Calculated properties

According to r2SCAN, an O atom (bonded to 3 In and 1 Zn; 2.95 Å from the defect) at interstitial H (charge +1; as a hydroxyl; nearest metals Zn at 2.5 Å, Ga at 2.7 Å, In at 2.8 Å, Zn at 2.9 Å and Zn at 3.0 Å) in underdense amorphous InGaZnO₄ of density 5.53 g/cm³ (remark: such values missed their lab check; a learned potential made the glass) has a quadrupole coupling C_Q of ¹⁷O of -2.72 MHz and a field-gradient asymmetry η of 0.67.